- vanadium dichloride (C2/m), (001) biaxial strain, ε = -1%: PBE+D3(BJ) longest V–X distance (X = first-shell neighbor) 2.451 angstrom, perpendicular strain ε⊥ along the (001) normal 0.781 %
- TiV2NbO8 (Pm), -1% biaxial strain in the (010) plane: DFT (PBEsol) longest V–X distance (X = first-shell neighbor) 1.990 angstrom, perpendicular strain ε⊥ along the (010) normal 0.603 %
- VNbO4 (Cmmm), at 8 GPa: DFT (PBEsol) longest V–X distance (X = first-shell neighbor) 1.941 angstrom, volume change -3.193 %
- hafnium vanadium oxide HfVO₄ (P2₁), (010) biaxial strain, ε = +2%: DFT (PBE) longest V–X distance (X = first-shell neighbor) 2.170 angstrom, perpendicular strain ε⊥ along the (010) normal -2.034 %
- NbVP2 (Imm2), -1.5% biaxial strain in the (001) plane: DFT (PBE) longest V–X distance (X = first-shell neighbor) 2.429 angstrom, perpendicular strain ε⊥ along the (001) normal 1.460 %
- NbTaV2Si4 (Pmmm): DFT (PBEsol) longest V–X distance (X = first-shell neighbor) 2.961 angstrom
- tantalum vanadium oxide TaVO₅ (Pm), under 10 GPa: DFT (PBE) longest V–X distance (X = first-shell neighbor) 1.680 angstrom, volume change -10.79 %
- RuVO4 (Cmmm), +3% biaxial strain in the (001) plane: DFT (PBEsol) longest V–X distance (X = first-shell neighbor) 1.937 angstrom, perpendicular strain ε⊥ along the (001) normal -2.353 %
- VTi₃Si₂Ge₂ (Pmmm), (001) biaxial strain, ε = -0.8%: DFT (r2SCAN) longest V–X distance (X = first-shell neighbor) 2.882 angstrom
- titanium vanadium oxide TiVO₄ (Cmmm), (100) biaxial strain, ε = -0.8%: DFT (PBEsol) longest V–X distance (X = first-shell neighbor) 1.936 angstrom, perpendicular strain ε⊥ along the (100) normal 0.292 %
- thortveitite-type manganese pyrovanadate, -1.2% uniaxial deformation along [010]: DFT (PBE) longest V–X distance (X = first-shell neighbor) 1.805 angstrom, average Poisson strain 0.396 %
- niobium tungsten vanadium oxide NbWV₂O₈ (Cmm2), (100) biaxial strain, ε = +1.2%: DFT (PBEsol) longest V–X distance (X = first-shell neighbor) 2.180 angstrom, perpendicular strain ε⊥ along the (100) normal -0.568 %
- VMnNP (Cc), (001) biaxial strain, ε = -1.6%: DFT (PBEsol) longest V–X distance (X = first-shell neighbor) 2.105 angstrom, perpendicular strain ε⊥ along the (001) normal 1.568 %
- potassium lithium vanadium sulfide K₂LiVS₄ (Fddd): DFT (PBEsol) longest V–X distance (X = first-shell neighbor) 2.148 angstrom
- CrB-type VB (Cmcm): DFT (PBE) longest V–X distance (X = first-shell neighbor) 2.333 angstrom
- magnesium vanadium oxide MgV₂O₄ (Imma): DFT (PBE) longest V–X distance (X = first-shell neighbor) 2.060 angstrom